crystal & case & theory & remark & result \\
\hline
an N vacancy near the interface of Si3N4 on the polar faces of Al0.25Ga0.75N & 5.5 Å into the amorphous Si3N4 from interface 1, the metal face, (0001), of Al0.25Ga0.75N against Si3N4, at a site bonded to 3 Si & hybrid DFT (HSE06) & one site in one model; a metastable level; the defect moves or rebonds away from this site; this method missed its lab check; includes rebonding & vertical charge transition level above the Al0.25Ga0.75N VBM (charge 0 → +1) 0.72 eV; E_relax after vertical transition (0 → +1) 2.49 eV; mass-weighted atomic displacement on charge capture or emission, ΔQ (+1/0) 7.8 amu^½ Å \\
substitutional N on the O site near the interface of SiO2 on the polar faces of Al0.25Ga0.75N & 1.2 Å inside the a-SiO2 layer, measured from interface 2 with the N-face (000-1) of Al0.25Ga0.75N, site bonded to 2 Si atoms & hybrid DFT (HSE06) & one site in one model; a metastable level; this method missed its lab check & vertical charge transition level above the Al0.25Ga0.75N VBM (charge 0 → -1) 2.68 eV; E_relax after vertical transition (0 → -1) 0.85 eV; vertical charge transition level above the Al0.25Ga0.75N VBM (charge -1 → 0) 1.03 eV; E_relax after vertical transition (-1 → 0) 0.81 eV; mass-weighted atomic displacement on charge capture or emission, ΔQ (0/-1) 2.0 amu^½ Å \\